Simulation summary

HSE06 ΔSCF on r2SCAN geometries run on baddeleyite-type HfO2, nitrogen–tin defect pair (N_i–Sn_Hf), charge +1, atom: N with 2 O at 1.46 to 1.52 Å and 2 Hf at 2.15 to 2.43 Å, part of the defect (remark: such values missed their lab check) finished: ΔEB(N 1s) relative to N_O (q = -1) = 5.69 eV
PBEsol ΔSCF on r2SCAN+rVV10 geometries run on chlorinated α-Al2O3 (0001), terminal Cl at 5.1 nm⁻², bridging OH at 5.1 nm⁻², N atom (in C6H18N3Zr; bonded to 2 C and Zr, and to Al of the surface) of the adsorbed product of the step O-H* + Zr(NMe2)4 → O-Zr(NMe2)3* + HNMe2, adsorbed at an areal density of 0.73/nm² (remark: not checked against measurements; the product may have lower forms) finished: ΔEb(N 1s) vs. gas-phase Zr[N(CH3)2]4 (N bonded to 2 C and Zr) = 2.81 eV